Calculated properties

TiClF (space group P63/mmc) / LDA / ΔE_f: -2.13 eV per atom
rhombohedral ordered Cd0.5Mg0.5S0.5Se0.5 (space group R3m), neutral S on the Se site (SSe), 28-atom cell / PBEsol / average nearest-neighbor outward relaxation at the defect site: -0.089 angstrom / greatest distance moved by any host atom: 0.111 angstrom